DFT results

1. zirconium sulfide (ZrS₂), vanadium atom occupying a zirconium lattice site in a sheet, x_V = 25%: LDA net spin magnetisation per cell 1 μ_B, largest atomic spin magnetic moment 1.179 μ_B
2. ordered Ga₀.₇₅Al₀.₂₅P₀.₇₅Sb₀.₂₅ (Pmm2, orthorhombic), point defect Al(Sb)⁰, 32-atom supercell, referenced to the pure elements: MACE-MPA-0 (machine-learned potential) E_form 0.73 eV
3. ordered CuAlS₀.₅Se₁.₅ (C2, monoclinic), point defect As(Se) (site 2 of 2), 1 in every 18 substituted: LDA theoretical widest band gap in the vicinity of the Fermi level 0.995 eV, theoretical ε(lowest unoccupied) − ε(highest occupied) 0.000 eV
4. Fe2Pt3 (Fdd2): BLYP near-Fermi-level density of states (DOS, window half-width ≈ 0.2 eV) 0.783 states/eV per atom, DOS spin polarization near E_F -59.80 %, largest atomic spin magnetic moment 2.967 μ_B
5. Hf2CoAl8 (P4/mmm), Zr substituting for Hf, 1 in 8: BEEF-vdW near-Fermi-level density of states (DOS, window half-width ≈ 0.4 eV) 0.378 states/eV per atom
6. SrWO4 (C2/c), Ta substituting for Sr, 1 in 4: PBEsol net spin magnetisation per cell 0.999 μ_B, largest atomic spin magnetic moment 0.270 μ_B
7. intermetallic Ag₄ZnIn₂ (001) (C2/m, monoclinic), 14.6 Å thick layer: PBEsol E_vac − E_F 4.07 eV
8. TiMo2S3Se3 (Cm): r2SCAN+rVV10 (remark: doubtful: it includes the strain energy of another functional's geometry) ΔE_f -1.00 eV per atom
9. barium silver aluminum germanide (BaAgAlGe₂) (I4̄m2, tetragonal): vdW-DF2 theoretical band-gap energy 0.00 eV
10. Hf3Zr4TaN8 (R-3m), Na substituting for Zr (site 1 of 2), 1 in 8: PET-OMat-S (machine-learned potential) ΔE_sub 1.42 eV
11. ordered In₀.₁₂₅Ga₀.₃₇₅Al₀.₅Sb₀.₈₇₅As₀.₁₂₅ (P1, triclinic): PET-OMAD-S (machine-learned potential) longitudinal sound speed in the polycrystalline material 4.165 km/s, polycrystalline shear wave velocity 2.345 km/s, Debye temperature (elastic) 253.6 K
12. NbW₃S₃Se₅ (P3m1, trigonal), point defect Nb(W)⁰ (site 3 of 3), 36-site supercell: rVV10 near-Fermi-level density of states (DOS, window half-width ≈ 0.4 eV) 0.378 states/eV per atom
13. intermetallic Nb₆WAl (Pm3̄, cubic), point defect Nb(W)⁰, 32-atom supercell, referenced to the pure elements: r2SCAN E_form 0.15 eV
14. Hf2TiSi2 (C2/m): HSE06 theoretical band-gap energy 0.00 eV
15. yttrium nickel zinc germanide (Y₂Ni₃ZnGe₄) (P4̄m2, tetragonal), point defect Al(Zn), 1 in every 4 substituted: r2SCAN near-Fermi-level density of states (DOS, window half-width ≈ 0.4 eV) 0.371 states/eV per atom
16. gallium iodide (GaI₂) (C2, monoclinic), (100) surface, 8.2 Å thick layer: r2SCAN+rVV10 surface formation energy 0.13 J m⁻²